r2SCAN run on ordered Cd0.25Zn0.75O in Pmn21 finished: enthalpy of formation = -1.5 eV/atom